La3Ag2Zn in P4/mmm; r2SCAN; elastic tensor component C<sub>11</sub>: 74.0 GPa; elastic tensor component C<sub>12</sub>: 44.3 GPa; elastic tensor component C<sub>13</sub>: 42.7 GPa; elastic tensor component C<sub>33</sub>: 69.9 GPa; elastic tensor component C<sub>44</sub>: 25.5 GPa; elastic tensor component C<sub>66</sub>: 29.3 GPa
Rb2BiHBr6 in Cm; r2SCAN shifted to the HSE06 gap+SOC; refractive index extrapolated to infinite wavelength: 2.00; high-frequency relative permittivity: 4.00; index of refraction at 589 nm: 2.12; optical anisotropy Δn in the long-wavelength limit: 0.168; 589 nm birefringence: 0.208; Abbe number V<sub>d</sub>: 9.9
Ca5P9 in Fdd2; r2SCAN; density: 2.61 g/cm³
cubic CoGaIrSc in F-43m; r2SCAN; atomic volume: 14.4 Å3/atom